First-principles data

Cs3KZn2H8 (P-3m1) was studied in hybrid DFT (HSE06), where its calculated least direct gap equals 4.91 eV and its calculated band gap with spin-orbit coupling equals 4.74 eV.
Within r²SCAN+rVV10, HfBi4 (P4/mcc) is found to have an interband ε2 (3 eV) of 19 and an interband ε2 (5 eV) of 7.6.
Within r²SCAN+rVV10, Fr₂OsCl₆ (Fm3̄m) is found to have a calculated least direct gap of 0.42 eV.
SrNi6As2 (P4/mmm) was studied in DFT (r2SCAN), where its electrons per atom (filled shells, Ni 3d) equals 8.9, its band centre from the Fermi level (filled shells, Ni 3d) equals -1.91 eV, its electrons per atom (filled shells, As 4s) equals 1.7, its band centre from the Fermi level (filled shells, As 4s) equals -11.79 eV, its electrons per atom (filled shells, As 4p) equals 4.1 and its band centre from the Fermi level (filled shells, As 4p) equals -4.03 eV.
KMn(HCO₂)₃ (C2/c) was studied in hybrid DFT (HSE06), where its calculated least direct gap equals 5.13 eV.
WSe2 (C2/m) was studied in r²SCAN+rVV10, where its nearest neighbours (W–Se) equals 2.51 Å.
PuC₁₀O₂N₂H₁₀Cl₄ (P1̄) was studied in r²SCAN+rVV10, where its nearest neighbours (N–H) equals 1.02 Å, its nearest neighbours (H–C) equals 1.08 Å, its nearest neighbours (C–C) equals 1.38 Å, its nearest neighbours (Pu–O) equals 1.74 Å and its nearest neighbours (H–Cl) equals 2.43 Å.
Within r²SCAN+SOC, Na₄SrGe₂Se₆ (C2) is found to have a r2SCAN gap with the coupling of 2.54 eV.